[r²SCAN] Al2Zn3Sr (space group No. 191): reflectivity (450 nm) = 70 %, reflectivity (550 nm) = 66 %, reflectivity (633 nm) = 67 %, reflectivity (650 nm) = 68 %
[r²SCAN] In4PtRhLa2 (space group No. 38): reflectivity (450 nm) = 53 %, reflectivity (550 nm) = 53 %, reflectivity (633 nm) = 54 %, reflectivity (650 nm) = 54 %
[r²SCAN] RuCoCaSi2 (space group No. 119): reflectivity (450 nm) = 38 %, reflectivity (550 nm) = 47 %, reflectivity (633 nm) = 48 %, reflectivity (650 nm) = 49 %
[r²SCAN] AuCu3-type PuPd3 (space group Pm-3m): reflectivity (450 nm) = 51 %, reflectivity (550 nm) = 48 %, reflectivity (633 nm) = 43 %, reflectivity (650 nm) = 42 %
[r²SCAN] Ga4Zn2Hf3 (space group No. 12): reflectivity (450 nm) = 47 %, reflectivity (550 nm) = 49 %, reflectivity (633 nm) = 51 %, reflectivity (650 nm) = 51 %
[r²SCAN] Au3Cu2 (space group No. 12): reflectivity (450 nm) = 52 %, reflectivity (550 nm) = 61 %, reflectivity (633 nm) = 69 %, reflectivity (650 nm) = 71 %
[r²SCAN] GaZn2MgBa (space group No. 44): reflectivity (450 nm) = 53 %, reflectivity (550 nm) = 55 %, reflectivity (633 nm) = 55 %, reflectivity (650 nm) = 55 %
[r2SCAN+rVV10] EuYb2SbBr3 (space group P4/mmm): reflectivity (450 nm) = 20 %, reflectivity (550 nm) = 21 %, reflectivity (633 nm) = 19 %, reflectivity (650 nm) = 19 %
[r²SCAN] CrNiN2 (space group No. 122): reflectivity (450 nm) = 50 %, reflectivity (550 nm) = 48 %, reflectivity (633 nm) = 45 %, reflectivity (650 nm) = 46 %
[r²SCAN] ScCoRh2C (space group P4/mmm): reflectivity (450 nm) = 52 %, reflectivity (550 nm) = 52 %, reflectivity (633 nm) = 52 %, reflectivity (650 nm) = 53 %
[r²SCAN] Ba2MgAu (space group P4/mmm): reflectivity (450 nm) = 49 %, reflectivity (550 nm) = 52 %, reflectivity (633 nm) = 41 %, reflectivity (650 nm) = 41 %
[r²SCAN] Ni2IrCu2Zn2 (space group C2/m): reflectivity (450 nm) = 61 %, reflectivity (550 nm) = 62 %, reflectivity (633 nm) = 66 %, reflectivity (650 nm) = 66 %
[r²SCAN] ZnIrRhTi (space group No. 216): reflectivity (450 nm) = 49 %, reflectivity (550 nm) = 44 %, reflectivity (633 nm) = 54 %, reflectivity (650 nm) = 55 %
[r²SCAN] CuNi6Nb (space group No. 187): reflectivity (450 nm) = 62 %, reflectivity (550 nm) = 62 %, reflectivity (633 nm) = 61 %, reflectivity (650 nm) = 61 %
[r²SCAN] Ba2Pd5Au5 (space group Pmmm): reflectivity (450 nm) = 53 %, reflectivity (550 nm) = 52 %, reflectivity (633 nm) = 54 %, reflectivity (650 nm) = 54 %
[r²SCAN] NiZr3 (space group No. 63): reflectivity (450 nm) = 56 %, reflectivity (550 nm) = 60 %, reflectivity (633 nm) = 59 %, reflectivity (650 nm) = 60 %
[r²SCAN] MnFe3 (space group Imm2): reflectivity (450 nm) = 51 %, reflectivity (550 nm) = 53 %, reflectivity (633 nm) = 53 %, reflectivity (650 nm) = 53 %
[r2SCAN+rVV10] Y2LaSe4 (space group No. 63): reflectivity (450 nm) = 21 %, reflectivity (550 nm) = 16 %, reflectivity (633 nm) = 14 %, reflectivity (650 nm) = 13 %
[r²SCAN] Al2GaPt4La (space group No. 166): reflectivity (450 nm) = 47 %, reflectivity (550 nm) = 63 %, reflectivity (633 nm) = 66 %, reflectivity (650 nm) = 67 %
[r²SCAN] Ag3Zn2 (space group C2/c): reflectivity (450 nm) = 67 %, reflectivity (550 nm) = 78 %, reflectivity (633 nm) = 84 %, reflectivity (650 nm) = 85 %
[r²SCAN] In2Pd2Ca (space group No. 11): reflectivity (450 nm) = 46 %, reflectivity (550 nm) = 54 %, reflectivity (633 nm) = 61 %, reflectivity (650 nm) = 62 %
[r²SCAN] Ti6CN5 (space group No. 12): reflectivity (450 nm) = 23 %, reflectivity (550 nm) = 37 %, reflectivity (633 nm) = 74 %, reflectivity (650 nm) = 77 %
[r²SCAN] SnPbY (space group No. 63): reflectivity (450 nm) = 56 %, reflectivity (550 nm) = 57 %, reflectivity (633 nm) = 63 %, reflectivity (650 nm) = 63 %
[r²SCAN] VCoB (space group Cmcm): reflectivity (450 nm) = 53 %, reflectivity (550 nm) = 53 %, reflectivity (633 nm) = 54 %, reflectivity (650 nm) = 54 %